Calculations on the initial uptake of tetrakis(ethylmethylamido)hafnium with no inhibitor on clean Cu(111) against amorphous HfO2 bearing 6.7 F/nm² (under 10 Pa of precursor) with transition-state theory on rev-vdW-DF2//r²SCAN+rVV10 (no better than guessing on published processes) (remark: this method missed its lab check on sticking probabilities; first steps on ideal surfaces, not a film's selectivity; one patch of a glass that a learned potential made; the slab has a lower form; this approach missed its lab check on selectivity; uptake on Cu(111) may be too high; uptake on fluorinated HfO2 may be too high) yield a log10 uptake-rate selectivity of Cu(111) over fluorinated HfO2 at 150 °C of 0.0.